{"compound": "HgCrF6 (mercury chromium fluoride)", "space_group": "No. 2", "method": "r2SCAN+U", "me* [mₑ]": 22.00}
{"compound": "InMo4S8", "space_group": "F-43m", "method": "r2SCAN meta-GGA", "me* [mₑ]": 19.00}
{"compound": "Ba6Ge2N", "space_group": "No. 14", "method": "r2SCAN meta-GGA", "me* [mₑ]": 1.20}
{"compound": "CaAg2F6 (calcium silver fluoride)", "space_group": "No. 2", "method": "r2SCAN+rVV10", "me* [mₑ]": 32.00}
{"compound": "Rb2CaPd3F12 (rubidium calcium palladium fluoride)", "space_group": "No. 2", "method": "r2SCAN meta-GGA", "me* [mₑ]": 4.60}
{"compound": "CaCuPtO4 (calcium copper platinum oxide)", "space_group": "No. 15", "method": "r2SCAN meta-GGA", "me* [mₑ]": 6.00}
{"compound": "NaMn5S8 (sodium manganese sulfide)", "space_group": "No. 1", "method": "r2SCAN meta-GGA", "me* [mₑ]": 1.70}
{"compound": "MnCO5", "space_group": "No. 1", "method": "r2SCAN+U+rVV10", "me* [mₑ]": 5.20}